{"compound": "MgO", "space_group": "Fm-3m", "system": "Cr on Mg's site, charge +1, 3 unpaired electrons, no free-carrier scattering, 1e20 defects/cm³", "method": "PBEsol (partly with r2SCAN force constants) + T-matrix and Boltzmann transport", "remark": "the same calculation in r2SCAN missed its lab check on dopants that give free carriers; the defect's scattering is probably a little low; leaves out scattering by the defect's spin or reorientation", "lattice thermal conductivity at 300 K (free paths limited by boundaries to 20 nm) [W/(m K)]": 18.5, "lattice thermal conductivity at 300 K (free paths limited by boundaries to 100 nm) [W/(m K)]": 29.9, "lattice thermal conductivity at 300 K (free paths limited by boundaries to 1000 nm) [W/(m K)]": 40.2}
{"compound": "β-IrSn4", "system": "r2SCAN-relaxed structure", "method": "PBEsol + Boltzmann transport with a constant mean free path", "remark": "not checked against measurements", "transverse orbital magnetoresistance Δρ/ρ (averaged over three axes, with field times mean free path at 100 T nm) [%]": 5.7, "transverse orbital magnetoresistance Δρ/ρ (averaged over three axes, with field times mean free path at 1000 T nm) [%]": 91, "longitudinal orbital magnetoresistance Δρ/ρ (averaged over three axes, with field times mean free path at 100 T nm) [%]": 2.7, "longitudinal orbital magnetoresistance Δρ/ρ (averaged over three axes, with field times mean free path at 1000 T nm) [%]": 33}
{"compound": "an isolated pair of neutral Co and Os atoms", "system": "lowest electronic state found, spin-unrestricted", "method": "scalar-relativistic r2SCAN", "net number of unpaired spins (0.35 Å apart)": 1, "net number of unpaired spins (0.4 Å apart)": 1, "net number of unpaired spins (0.45 Å apart)": 3, "net number of unpaired spins (0.5 Å apart)": 3, "net number of unpaired spins (0.6 Å apart)": 3, "net number of unpaired spins (0.7 Å apart)": 3}
{"compound": "α-Ta2C", "space_group": "P-3m1", "system": "r2SCAN-relaxed structure", "method": "LAK + Boltzmann transport with a constant mean free path", "remark": "the same calculation in r2SCAN missed its lab check", "apparent carrier density from the size of the mean Hall coefficient at 295 K [×10²² cm⁻³]": 0.507, "Hall mobility at 295 K per nm of mean free path [cm²/(V s)]": 5.82}
{"compound": "gaseous YH2", "system": "name: yttrium dihydride", "method": "ωB97M-V//ωB97X-D3(BJ)", "change in the cation's energy on relaxing from the neutral's geometry [eV]": -0.10, "change in the anion's energy on relaxing from the neutral's geometry [eV]": -0.02}
{"compound": "isolated neutral Co–Te atom pair", "system": "lowest state found, referenced to the free atoms", "method": "scalar-relativistic MP2", "remark": "not checked against measurements; less sure, as one determinant describes the pair poorly", "interaction energy (2 Å apart) [eV]": -1.073, "interaction energy (2.2 Å apart) [eV]": -2.284}
{"compound": "surface reaction MoO2F2(ads) + BH2(ads) → MoO2F(ads) + BH2F(ads) on Mo(110)", "method": "optB88-vdW//rev-vdW-DF2", "remark": "this method puts whole depositions too far uphill", "reaction energy (each species adsorbed separately) [eV]": 0.03}
{"compound": "gas-phase dissociation [(AlMe2Cl)2]⁺ → AlMe2Cl⁺ + AlMe2Cl", "method": "ωB97M-V//ωB97X-D3(BJ)", "remark": "not checked against measurements", "dissociation energy at 0 K [eV]": 1.93}
{"compound": "near-interface O vacancy at Al2O3 on cation-terminated In0.5Ga0.5As(001)", "system": "3.3 Å into the amorphous Al2O3 from interface 2, the lower cation-terminated (001) face of In0.5Ga0.5As against Al2O3, at a site bonded to 3 Al", "method": "TASK", "remark": "one site in one model; one charge is only metastable; a nearby site is lower; a lower state of another sort isn't counted; a lower structure may be missing; the same calculation in HSE06 missed its lab check", "transition level above valence band of In0.5Ga0.5As (+2/+1) [eV]": 1.79, "transition level above valence band of In0.5Ga0.5As (+2/0) [eV]": 1.08}
{"compound": "Ag_5/Ge(100)-p(2×2), clean, asymmetric dimers", "system": "lowest-energy geometry found, no chemical reaction with the support", "method": "r2SCAN+rVV10", "remark": "this method missed its lab check; may include a change of the surface itself; an atom lies within the surface", "energy to detach one atom as an isolated adatom [eV]": 0.44}
{"compound": "interstitial O in a stack of amorphous ZrO2 between Pt(111) electrodes", "system": "1.1 Å from the electrode's outer plane at interface 1, 9.9×10¹³ per cm²", "method": "LAK", "remark": "one site in one model; run without spin; not checked against measurements", "formation energy at the electrode's Fermi level (against O2 molecules) [eV]": -1.34}
{"compound": "low-density amorphous InGaZnO4 (5.24 g/cm³)", "system": "Zn atom (bonded to 3 O; to 4 O without the defect; 2.62 Å from the defect) at an O vacancy holding two H (charge +2; as one H on metal and a hydroxyl; the missing O was bonded to 2 Ga and 2 Zn; nearest metals Ga at 1.8 Å, Ga at 1.9 Å, Zn at 2.6 Å, Zn at 3.4 Å and Zn at 3.6 Å)", "method": "LAK on r2SCAN geometries", "remark": "such values missed their lab check; a learned potential made the glass; includes a lasting rearrangement of the glass", "quadrupole coupling C_Q of ⁶⁷Zn [MHz]": 54.5}
{"compound": "gas-phase ion-pair formation e⁻ + TiEtCl → TiCl⁻ + C2H5⁺ + e⁻", "method": "r2SCAN-D4//ωB97X-D3(BJ)", "remark": "not checked against measurements", "thermochemical threshold energy at 0 K [eV]": 9.82}
{"compound": "Σ9 (221)[1-10] symmetric tilt boundary in fcc Al", "method": "RPBE", "remark": "not checked against measurements", "work of separation [J/m²]": 1.27}
{"compound": "reaction 15/2 Cu(s) + Si2H6(g) → 1/2 Cu15Si4(s) + 3 H2(g)", "method": "RPBE//rev-vdW-DF2", "remark": "not checked against measurements", "electronic reaction energy [eV]": -0.73, "reaction free energy with each gas at 1 bar (200 °C) [eV]": -1.88, "reaction free energy with each gas at 1 bar (300 °C) [eV]": -2.09, "reaction free energy with each gas at 1 bar (400 °C) [eV]": -2.31}
{"compound": "bond scission in CH2NH* yielding CHNH* + H* on Si-terminated TiSi(210) (axes chosen so that b < c < a)", "method": "harmonic transition-state theory on RPBE//rev-vdW-DF2", "log10 of the forward rate constant in s⁻¹ (200 °C)": 7.0, "log10 of the forward rate constant in s⁻¹ (300 °C)": 8.1, "log10 of the forward rate constant in s⁻¹ (400 °C)": 8.8, "log10 of the backward rate constant in s⁻¹ (300 °C, per site at unit coverages)": 8.6, "log10 of the reaction probability per collision from the gas (300 °C)": -3.6}